wurtzite GaN [No. 186], Ga on the N site, net magnetization 0 μB (q = +4), 1 μB (q = +3) by r²SCAN (remark: one charge is never the lowest (negative U); such values missed their lab check) -> relaxation energy (charge +4, from the geometry of charge +3) 0.62 eV, Huang Rhys factor (charge +4, from the geometry of charge +3) 21, effective phonon energy (charge +4, along the +4/+3 configuration coordinate) 24 meV, relaxation energy (charge +3, from the geometry of charge +4) 0.67 eV, Huang Rhys factor (charge +3, from the geometry of charge +4) 21, effective phonon energy (charge +3, along the +4/+3 configuration coordinate) 27 meV
α-quartz SiO$_{2}$, interstitial Na atom, net magnetization 0 μB (q = +1), 1 μB (q = 0) by HSE06 (remark: one charge is never the lowest (negative U); such values missed their lab check) -> relaxation energy (charge +1, from the geometry of charge 0) 3.37 eV
4H-SiC, interstitial Ir atom, total spin moment of 1 μB in the +2 charge state and 0 μB in the +1 charge state, with a metastable structure in the +1 charge state by HSE06 (remark: one charge is never the lowest (negative U); a lower electronic state was found; such values missed their lab check) -> relaxation energy (charge +2, from the geometry of charge +1) 0.74 eV, Huang Rhys factor (charge +2, from the geometry of charge +1) 30, effective phonon energy (charge +2, along the +2/+1 configuration coordinate) 22 meV, relaxation energy (charge +1, from the geometry of charge +2) 0.67 eV, Huang Rhys factor (charge +1, from the geometry of charge +2) 24, effective phonon energy (charge +1, along the +2/+1 configuration coordinate) 25 meV
alpha-Al2O3 [R-3c], Rh on Al's site, net spin 0 μB at charge 0 and 1 μB at charge -1 by DD-r2SCAN (remark: such values missed their lab check) -> relaxation energy (charge 0, from the geometry of charge -1) 1.64 eV, Huang Rhys factor (charge 0, from the geometry of charge -1) 22, effective phonon energy (charge 0, along the 0/-1 configuration coordinate) 69 meV, relaxation energy (charge -1, from the geometry of charge 0) 1.70 eV, Huang Rhys factor (charge -1, from the geometry of charge 0) 24, effective phonon energy (charge -1, along the 0/-1 configuration coordinate) 64 meV
β-Si$_{3}$N$_{4}$, substitutional Zr impurity at the Si site, net magnetization 0 μB (q = 0), 1 μB (q = -1) by DD-r2SCAN (remark: such values missed their lab check) -> relaxation energy (charge 0, from the geometry of charge -1) 0.95 eV, Huang Rhys factor (charge 0, from the geometry of charge -1) 19, effective phonon energy (charge 0, along the 0/-1 configuration coordinate) 44 meV, relaxation energy (charge -1, from the geometry of charge 0) 0.83 eV, Huang Rhys factor (charge -1, from the geometry of charge 0) 17, effective phonon energy (charge -1, along the 0/-1 configuration coordinate) 41 meV
diamond cubic Si [Fd-3m], interstitial Zn, net spin 0 μB at charge +2 and 1 μB at charge +1 by HSE06 (remark: such values missed their lab check) -> relaxation energy (charge +2, from the geometry of charge +1) 0.01 eV, Huang Rhys factor (charge +2, from the geometry of charge +1) 0.33, effective phonon energy (charge +2, along the +2/+1 configuration coordinate) 34 meV, relaxation energy (charge +1, from the geometry of charge +2) 0.01 eV, Huang Rhys factor (charge +1, from the geometry of charge +2) 0.32, effective phonon energy (charge +1, along the +2/+1 configuration coordinate) 33 meV
Ga1 In1 O4 Zn1 [No. 10], vacancy-Al pair (V$_{O}$–Al$_{Ga}$), cation-ordered structure, O site coordinated by 1 Ga + 3 In, average distance 2.15 Å, total magnetic moment 1 μB for q = +1 and 0 μB for q = 0, metastable configuration for q = 0 by r²SCAN (remark: one charge is never the lowest (negative U); the pair isn't bound at some charges; one charge would lose its carrier to a band; from an extrapolated curve; such values missed their lab check) -> relaxation energy (charge 0, from the geometry of charge +1) 0.56 eV, Huang Rhys factor (charge 0, from the geometry of charge +1) 21
m-HfO$_{2}$, substitutional Zr impurity at the Hf site, net magnetization 0 μB (q = 0), 1 μB (q = -1) by HSE06 (remark: such values missed their lab check) -> relaxation energy (charge 0, from the geometry of charge -1) 0.89 eV, Huang Rhys factor (charge 0, from the geometry of charge -1) 19, effective phonon energy (charge 0, along the 0/-1 configuration coordinate) 40 meV, effective phonon energy (charge -1, along the 0/-1 configuration coordinate) 35 meV
HfSiO4 [I41/amd], vacancy of Hf, net spin 1 μB at charge -1 and 0 μB at charge -2 by HSE06 (remark: one charge is never the lowest (negative U); such values missed their lab check) -> relaxation energy (charge -1, from the geometry of charge -2) 1.08 eV, Huang Rhys factor (charge -1, from the geometry of charge -2) 26, effective phonon energy (charge -1, along the -1/-2 configuration coordinate) 34 meV, relaxation energy (charge -2, from the geometry of charge -1) 1.52 eV, Huang Rhys factor (charge -2, from the geometry of charge -1) 32, effective phonon energy (charge -2, along the -1/-2 configuration coordinate) 42 meV
Ge-I, H-Sn pair (H$_{i}$–Sn$_{Ge}$), net magnetization 1 μB (q = 0), 0 μB (q = -1) by HSE06 (remark: one charge is never the lowest (negative U); such values missed their lab check) -> relaxation energy (charge 0, from the geometry of charge -1) 0.10 eV, Huang Rhys factor (charge 0, from the geometry of charge -1) 8.1, effective phonon energy (charge 0, along the 0/-1 configuration coordinate) 12 meV, relaxation energy (charge -1, from the geometry of charge 0) 0.11 eV, Huang Rhys factor (charge -1, from the geometry of charge 0) 8.7, effective phonon energy (charge -1, along the 0/-1 configuration coordinate) 13 meV
A-type La$_{2}$O$_{3}$, vacancy on the La sublattice, total spin moment of 1 μB in the 0 charge state and 0 μB in the -1 charge state, with a metastable structure in the 0 charge state by DD-r2SCAN (remark: the same atoms are lower as another defect; from an extrapolated curve; such values missed their lab check) -> relaxation energy (charge 0, from the geometry of charge -1) 1.10 eV, Huang Rhys factor (charge 0, from the geometry of charge -1) 42
beta-Ga$_{2}$O$_{3}$, oxygen divacancy (V$_{O}$–V$_{O}$), O sites with 3 Ga ligands, mean bond length 1.91 Å, and 3 Ga ligands, mean bond length 1.87 Å, net spin moment 1 μB when the charge is +1 and 0 μB when it is 0, metastable geometry at charge 0 by DD-r2SCAN (remark: one charge is never the lowest (negative U); such values missed their lab check) -> relaxation energy (charge +1, from the geometry of charge 0) 1.65 eV, relaxation energy (charge 0, from the geometry of charge +1) 1.22 eV
Hf1 O4 Zr1 [No. 7], vacancy on the Zr sublattice, total spin moment of 0 μB in the -2 charge state and 1 μB in the -3 charge state, with a metastable structure in the -2 charge state by HISS (remark: a lower electronic state was found; one charge is never the lowest (negative U); from an extrapolated curve; such values missed their lab check) -> relaxation energy (charge -3, from the geometry of charge -2) 5.21 eV
m-ZrO$_{2}$, substitutional Li impurity at the Zr site, net magnetization 0 μB (q = -1), 1 μB (q = -2) by DD-r2SCAN (remark: one charge is never the lowest (negative U); from an extrapolated curve; such values missed their lab check) -> relaxation energy (charge -1, from the geometry of charge -2) 3.05 eV, relaxation energy (charge -2, from the geometry of charge -1) 4.20 eV
zinc-blende SiGe, substitutional Ni impurity at the Si site, ordered alloy, total magnetic moment 2 μB for q = 0 and 1 μB for q = -1 by DD-r2SCAN (remark: the same atoms are lower as another defect; the spin is unsure; such values missed their lab check) -> relaxation energy (charge 0, from the geometry of charge -1) 0.15 eV, Huang Rhys factor (charge 0, from the geometry of charge -1) 12, effective phonon energy (charge 0, along the 0/-1 configuration coordinate) 13 meV, relaxation energy (charge -1, from the geometry of charge 0) 0.06 eV, Huang Rhys factor (charge -1, from the geometry of charge 0) 4.3, effective phonon energy (charge -1, along the 0/-1 configuration coordinate) 13 meV
2H-MoSe$_{2}$, substitutional Si impurity at the Se site by r2SCAN+rVV10 with HSE06 band edges (remark: unreliable, as a larger cell changes the relaxation energy greatly) -> relaxation energy (electron capture at charge 0) 0.19 eV, mean phonon energy (electron capture at charge 0) 32 meV
cubic ZnS, substitutional Sn impurity at the Zn site, net magnetization 1 μB (q = +1), 0 μB (q = 0) by HSE06 (remark: such values missed their lab check) -> relaxation energy (charge +1, from the geometry of charge 0) 0.64 eV, Huang Rhys factor (charge +1, from the geometry of charge 0) 51, effective phonon energy (charge +1, along the +1/0 configuration coordinate) 11 meV, relaxation energy (charge 0, from the geometry of charge +1) 0.61 eV, Huang Rhys factor (charge 0, from the geometry of charge +1) 41, effective phonon energy (charge 0, along the +1/0 configuration coordinate) 13 meV
zinc-blende GaAs, substitutional Hf impurity at the Ga site, net magnetization 0 μB (q = +1), 1 μB (q = 0) by HSE06 (remark: such values missed their lab check) -> relaxation energy (charge +1, from the geometry of charge 0) 0.08 eV, Huang Rhys factor (charge +1, from the geometry of charge 0) 3.9, effective phonon energy (charge +1, along the +1/0 configuration coordinate) 18 meV, relaxation energy (charge 0, from the geometry of charge +1) 0.08 eV, Huang Rhys factor (charge 0, from the geometry of charge +1) 3.8, effective phonon energy (charge 0, along the +1/0 configuration coordinate) 18 meV